Computed values

Task: estimate the HSE06 (relaxed in HSE06) result for the O-site F dopant in amorphous InGaZnO (In/Ga/Zn = 2/1/1) (O site with d(O–Ga) = 1.87 Å and d(O–In) = 2.10, 2.25 Å in the defect-free cell) (remark: a learned potential made the glass; not checked against measurements; one site in one model).
Answer: Fermi level, counted upwards from the conduction band minimum, at which the ion takes two electrons and parts into a neutral O vacancy and a distant ion (charge +1) 0.78 eV

Task: estimate the HSE result for one F atom replacing one O atom in a-InGaZnO4 at a reduced density of 5.24 g/cm³ (at an O site with original Zn–O bonds of 1.99 and 2.00 Å and In–O bonds of 2.05 and 2.16 Å) (remark: a learned potential made the glass; not checked against measurements; one site in one model; includes a lasting rearrangement of the glass).
Answer: Fermi level, counted upwards from the conduction band minimum, at which the ion takes two electrons and parts into a neutral O vacancy and a distant ion (charge +1) 0.63 eV

Q: What does r²SCAN give for the O-site Cl dopant in amorphous InGaZnO (In/Ga/Zn = 3/2/1) (first shell of the O site before the defect is introduced: Ga at 1.82 Å, Zn at 1.88 Å, In at 2.14 Å) (remark: a learned potential made the glass; not checked against measurements; one site in one model)?
A: The Fermi level, counted upwards from the conduction band minimum, at which the ion takes two electrons and parts into a neutral O vacancy and a distant ion (charge +1) is 0.58 eV.

Q: What does DD-PBE0 give for substitutional Cl on the O site in amorphous In-Ga-O (In:Ga = 3:1) (at the oxygen site whose three bonds to indium measured 2.06, 2.07 and 2.10 Å before defect formation) (remark: a learned potential made the glass; not checked against measurements; one site in one model)?
A: The Fermi level, counted upwards from the conduction band minimum, at which the ion takes two electrons and parts into a neutral O vacancy and a distant ion (charge +1) is 0.81 eV.